DFT results

| compound | symmetry | method | result |
|---|---|---|---|
| copper iron sulfide Cu₃FeS₈ | R-3 | r²SCAN | average Bader volume per Cu atom 10.8 Å^3; average Bader volume per Fe atom 9.6 Å^3; average Bader volume per S atom 17.7 Å^3 |
| ordered Sr₀.₅Ca₀.₅GaSn | P6₃/mmc | r²SCAN | average Bader volume per Sr atom 19.7 Å^3; average Bader volume per Ca atom 16.1 Å^3; average Bader volume per Ga atom 25.1 Å^3; average Bader volume per Sn atom 38.4 Å^3 |